Q: What does transition-state theory on optB88-vdW//r2SCAN+rVV10 give for the reaction HfCl4 → HfCl3* + Cl* at a full inhibitor layer of (dimethylamino)trimethylsilane (bound by SiMe3(NMe2) + H* → SiC3H9* + C2H7N; 2.8 per nm²) on Cu2O(100) with 5.6 bridging OH per nm² (a model of copper's native oxide) (1.43 nm² cell, gas at 10 Pa) (remark: not checked against measurements; with estimated vibrations)?
A: The E$_{a}$(from adsorbed state, 250 °C) in the Arrhenius rate law is 1.30 eV, the common logarithm of the forward reaction rate coefficient (per second, from the adsorbed state) at 250 °C is -1.5 and the log10 of the reaction probability at 250 °C is -14.4.

Task: estimate the transition-state theory on rev-vdW-DF2//r2SCAN+rVV10 result for the reaction [C4H9S]* + Ru(dmbd)(CO)3 → [C4H9S]Ru(dmbd)(CO)2* + CO (Ru(dmbd)(CO)3 = tricarbonyl(2,3-dimethylbutadiene)ruthenium) at a full inhibitor layer of butanethiol (bound by BuSH → C4H9S* + ½ H2; 5.6 per nm²), less one molecule per cell, on bare TiN(100) (1.78 nm² cell, gas at 10 Pa) (remark: not checked against measurements; from a constrained structure, not a true saddle; its electronic state is in doubt; the reference layer relaxed to a lower form; with estimated vibrations).
Answer: E$_{a}$(from adsorbed state, 250 °C) in the Arrhenius rate law 2.93 eV and common logarithm of the forward reaction rate coefficient (per second, from the adsorbed state) at 250 °C -17.1

Q: What does transition-state theory on optB88-vdW//r2SCAN+rVV10 give for the reaction [C4H10O3Si]H* + Hf(NMe2)4 → [C4H10O3Si]Hf(NMe2)3* + HNMe2 (Hf(NMe2)4 = tetrakis(dimethylamido)hafnium) at a full inhibitor layer of butyltrihydroxysilane (bound by Si(nBu)(OH)3 + NH2* → SiC4H11O3* + NH3; 3.4 per nm²) on amorphous Si$_{3}$N$_{4}$ with surface densities of 4.3 NH$_{2}$ and 4.3 NH per nm² (1.16 nm² surface unit cell, gas-phase pressure of 10 Pa) (remark: not checked against measurements; its edge-sharing tetrahedra may be unusually reactive; one patch of a glass that a learned potential made; the slab has a lower form; with estimated vibrations)?
A: The E$_{a}$(from adsorbed state, 250 °C) in the Arrhenius rate law is 0.61 eV, the common logarithm of the forward reaction rate coefficient (per second, from the adsorbed state) at 250 °C is 2.5, the lg(k$_{rev}$/s⁻¹), T = 250 °C is 4.2 and the log10 of the reaction probability at 250 °C is -7.3.

Q: What does transition-state theory on rev-vdW-DF2//r2SCAN+rVV10 give for the reaction O-H* + Ru(EtCp)2 → O-Ru(EtCp)* + EtCpH (Ru(EtCp)2 = bis(ethylcyclopentadienyl)ruthenium) at a full inhibitor layer of aniline (bound by aniline + OH* → C6H6N* + H2O; 2.7 per nm²), less one molecule per cell, on amorphous TiO2 with 4.1 OH per nm² (1.46 nm² cell, gas at 10 Pa) (remark: not checked against measurements; an unconfirmed saddle; one patch of a glass that a learned potential made; with estimated vibrations)?
A: The E$_{a}$(from adsorbed state, 250 °C) in the Arrhenius rate law is 1.78 eV, the common logarithm of the forward reaction rate coefficient (per second, from the adsorbed state) at 250 °C is -3.1, the lg(k$_{rev}$/s⁻¹), T = 250 °C is 4.5 and the log10 of the reaction probability at 250 °C is -12.8.

Task: estimate the transition-state theory on HSE06-D3(BJ)//r2SCAN+rVV10 result for the reaction O-H* + Si2H6 → O-SiH3* + SiH4 on a-Al$_{2}$O$_{3}$ with an OH site density of 7.2 sites/nm² (1.11 nm² surface unit cell, gas-phase pressure of 10 Pa) (remark: r2SCAN+rVV10 missed its lab check on sticking probabilities; includes a surface proton's move; one patch of a glass that a learned potential made; other bonds change too; the slab has a lower form).
Answer: E$_{a}$(from adsorbed state, 250 °C) in the Arrhenius rate law 0.85 eV and common logarithm of the forward reaction rate coefficient (per second, from the adsorbed state) at 250 °C 3.4

Q: What does transition-state theory on ωB97M-V//r2SCAN+rVV10 give for the reaction O-H* + Ru(tmm)(CO)3 → O-Ru(CO)3(tmm·H)* (Ru(tmm)(CO)3 = tricarbonyl(trimethylenemethane)ruthenium) at a full inhibitor layer of trimethoxy(propyl)silane (bound by Si(nPr)(OMe)3 + H* → SiC5H13O2* + CH4O; 1.6 per nm²), less one molecule per cell, on a-Ta$_{2}$O$_{5}$ with an OH site density of 4.7 sites/nm² (1.27 nm² surface unit cell, gas-phase pressure of 10 Pa) (remark: not checked against measurements; one patch of a glass that a learned potential made; the slab has a lower form; with estimated vibrations)?
A: The E$_{a}$(from adsorbed state, 250 °C) in the Arrhenius rate law is 1.37 eV, the common logarithm of the forward reaction rate coefficient (per second, from the adsorbed state) at 250 °C is -0.3, the lg(k$_{rev}$/s⁻¹), T = 250 °C is -2.0 and the log10 of the site-normalized forward reaction rate in s⁻¹ at 250 °C, treating the reaction as irreversible is -7.4.

Q: What does transition-state theory on rev-vdW-DF2//r2SCAN+rVV10 give for the reaction BuSH → SBu* + H* (by S-H scission; BuSH = butanethiol) on clean Ru(0001) (1.01 nm² surface unit cell, gas-phase pressure of 10 Pa) (remark: this method missed its lab check on sticking probabilities)?
A: The E$_{a}$(from adsorbed state, 250 °C) in the Arrhenius rate law is 0.10 eV, the common logarithm of the forward reaction rate coefficient (per second, from the adsorbed state) at 250 °C is 11.4, the lg(k$_{rev}$/s⁻¹), T = 250 °C is -2.2 and the log10 of the reaction probability at 250 °C is 0.0.

Task: estimate the transition-state theory on rev-vdW-DF2//r2SCAN+rVV10 result for the reaction HfCp(NMe2)3 → C11H22HfN3* + H* (by C-H scission; HfCp(NMe2)3 = (cyclopentadienyl)tris(dimethylamido)hafnium) at a full inhibitor layer of 1-hexyne (bound by BuCCH → C6H9* + ½ H2; 5.4 per nm²), less one molecule per cell, on bare W(110) (1.48 nm² cell, gas at 10 Pa) (remark: not checked against measurements; an unconfirmed saddle; with estimated vibrations).
Answer: E$_{a}$(from adsorbed state, 250 °C) in the Arrhenius rate law 2.49 eV, common logarithm of the forward reaction rate coefficient (per second, from the adsorbed state) at 250 °C -15.8 and log10 of the reaction probability at 250 °C -31.0